First-principles data

compound  space group  system  theory  minimum Mn–O interatomic distance in charge state 0 [angstrom]  off-center displacement of Mn (charge state 0) [angstrom]  minimum Mn–O interatomic distance in charge state -1 [angstrom]  off-center displacement of Mn (charge state -1) [angstrom]  minimum Mn–O interatomic distance in charge state -2 [angstrom]  off-center displacement of Mn (charge state -2) [angstrom]
HfSiO₄  I4₁/amd, No. 141  point defect Mn_Si  r2SCAN meta-GGA  1.75  0.00  1.82  0.00  1.90  0.00